{"compound": "Ni2GaSi", "space_group": "P4/mmm", "system": "(110) surface, 3.9 Å film", "method": "DFT (PBEsol)", "surface energy [J m-2]": 1.28}